Simulation summary

1. reduced-density amorphous InGaZnO4 (ρ = 5.53 g cm⁻³), O atom (bonded to 2 Ga and 1 Zn; 2.67 Å from the defect) at interstitial H (charge -1; as H on metal; nearest metals In at 1.8 Å, In at 2.3 Å, Ga at 3.2 Å, Zn at 3.5 Å and Ga at 3.5 Å): r2SCAN (remark: not checked against measurements; a learned potential made the glass; usually not the lowest form at this charge; without the cell's charged background, about 0.2 eV higher per unit of positive charge; with the core hole its sign may differ) ΔE_B(O 1s, initial state) with respect to the pristine-film O average 0.20 eV, initial-state oxygen 1s core-electron binding energy minus that of the same atom without the defect -0.22 eV